BaCaN (space group P3m1) was studied in r2SCAN+rVV10, where its Ca NQCC (absolute value) equals 1.17 MHz, its maximum calcium nuclear quadrupole resonance (NQR) frequency equals 0.251 MHz, its electric field gradient V<sub>zz</sub> at N equals 0.86 ×10²¹ V/m², its asymmetry parameter of the electric field gradient at N equals 0.00, its N NQCC (absolute value) equals 0.423 MHz and its maximum nitrogen nuclear quadrupole resonance (NQR) frequency equals 0.317 MHz.

lithium triniobate (LiNb<sub>3</sub>O<sub>8</sub>) (space group No. 8) was studied in DFT-r2SCAN, where its electron band mass equals 5.50 m0.

Within DFT-r2SCAN, Au<sub>3</sub>Nd<sub>10</sub>As<sub>8</sub>O<sub>10</sub> (space group No. 87) is found to have a nearest-neighbour bond length d(Nd–O) of 2.32 Å, an As–As nearest-neighbor distance of 2.55 Å and a nearest-neighbour bond length d(Au–As) of 2.57 Å.

Th<sub>2</sub>NaRb<sub>3</sub>Te<sub>6</sub> (space group No. 12) was studied in r2SCAN+rVV10, where its 4p-projected electron count per Rb site in the occupied bands equals 6.0, its occupied Rb 4p band center relative to the valence band maximum equals -10.98 eV, its 6d-projected electron count per Th site in the occupied bands equals 2.4, its 5f-projected electron count per Th site in the occupied bands equals 0.6, its occupied Th 5f band center relative to the valence band maximum equals -0.98 eV and its 5s-projected electron count per Te site in the occupied bands equals 1.7.

Within r2SCAN+rVV10, scandium oxide bromide (ScOBr) (space group No. 59) is found to have an electron effective mass along [010] of 0.80 m0 and an a-axis electron effective mass of 2.2 m0.

Within r2SCAN+rVV10, C<sub>9</sub>H<sub>10</sub>O<sub>4</sub> (space group No. 2) is found to have a 2p-projected electron count per C site in the occupied bands of 2.6, an occupied C 2p band center relative to the valence band maximum of -5.20 eV, a 1s-projected electron count per H site in the occupied bands of 0.6, an occupied H 1s band center relative to the valence band maximum of -5.62 eV, a 2p-projected electron count per O site in the occupied bands of 4.4 and an occupied O 2p band center relative to the valence band maximum of -4.36 eV.

Within DFT-r2SCAN, PdRh<sub>3</sub>La<sub>2</sub>Sb<sub>4</sub> (space group No. 115) is found to have a 4d-projected electron count per Pd site in the occupied bands of 9.3, a normalized first moment of the occupied Pd 4d projected density of states about E<sub>F</sub> of -3.33 eV, a 5s-projected electron count per Sb site in the occupied bands of 1.5, a normalized first moment of the occupied Sb 5s projected density of states about E<sub>F</sub> of -10.13 eV, a 5p-projected electron count per Sb site in the occupied bands of 3.3 and a normalized first moment of the occupied Sb 5p projected density of states about E<sub>F</sub> of -3.72 eV.

Al<sub>2</sub>Ag<sub>5</sub> (space group No. 2) was studied in DFT-r2SCAN, where its electric field gradient V<sub>zz</sub> at Al equals 0.48 ×10²¹ V/m², its asymmetry parameter of the electric field gradient at Al equals 0.53, its Al NQCC (absolute value) equals 1.69 MHz and its maximum aluminum nuclear quadrupole resonance (NQR) frequency equals 0.482 MHz.